First-principles data

formula	space group	system	functional	remark	result
hexagonal ScTi2Zn6	P6/mmm	-	PET-MAD-S 1.6 (machine-learned potential)	without LO-TO splitting	highest phonon wavenumber at q = 0 (without LO–TO splitting) 254 1/cm
In2Ga2As3Sb	Fmm2	Sn substituting for Sb, 1 in 4	DFT-HSE06	-	energy of substitution 1.3 eV
orthorhombic strontium orthosilicate	Fddd	(010) surface plane, 12.7 Å thick film	HISS	-	calculated minimum vertical band gap 4.576 eV
monoclinic Hf3GeO8	P2/m	-	DFT-HSE06	-	calculated widest DOS gap near the Fermi level E_F 4.334 eV; calculated HOMO-LUMO energy gap ΔE_HL 4.334 eV
orthorhombic Ca2Rh4InGa3	C222	La on the Ca site (LaCa), sublattice concentration 1/6	r2SCAN+SOC	doubtful: it includes the strain energy of another functional's geometry	energy of substitution -0.7 eV
trigonal InGa4Al3Se8	P3m1	Zn on the Al site (ZnAl) (site 1 of 3), sublattice concentration 1/12	r2SCAN+D3(BJ)	-	energy of substitution 0.9 eV
GeSi8C3	Pmm2	neutral Si vacancy (site 1 of 5), 24-atom cell	r2SCAN-L	-	DOS near E_F (about ±0.4 eV) 0.194 states/eV per atom
monoclinic Ga3Al2N4P	Cm	neutral Al-on-Ga antisite (AlGa) (site 1 of 3), relative to the pure elements, supercell of 30 atoms	DFT-HSE06	-	formation energy E_f -1.5 eV
tetragonal Fr2AgAuCl6	I4/mmm	(100) surface plane, 3.6 Å thick film	r2SCAN+rVV10	-	electron affinity 4.8 eV
FePd5	Cmmm	(010) surface, 17.2 Å film	DFT-PBEsol	-	magnetic moment per atom 0.8 μ_B/atom
monoclinic ZrVS4	Pc	(010) surface plane, 18.1 Å thick film	BLYP	-	magnetic moment per atom 0.2 μ_B/atom
tetragonal MgPd2Ag	P4/mmm	Li on the Pd site (LiPd), sublattice concentration 1/16	SevenNet-0 (machine-learned potential)	-	energy of substitution -0.1 eV